Q: What does PBEsol give for tetragonal Ba122 (remark: doubtful)?
A: The electronic DOS in a window of about ±0.2 eV centered on the Fermi energy is 0.651 states/eV per atom.

Task: estimate the LDA result for AlNi₂As (space group Pmc2₁).
Answer: electronic DOS in a window of about ±0.2 eV centered on the Fermi energy 0.381 states/eV per atom

Task: estimate the SCAN result for Li3Cd (space group Fm-3m).
Answer: electronic DOS in a window of about ±0.2 eV centered on the Fermi energy 0.431 states/eV per atom and Fermi velocity averaged over the Fermi surface 8.157 10⁵ m/s

Task: estimate the optB88-vdW result for Cu₆Pt (space group R3̄m) (-1% biaxial strain in the (0001) plane).
Answer: electronic DOS in a window of about ±0.2 eV centered on the Fermi energy 0.315 states/eV per atom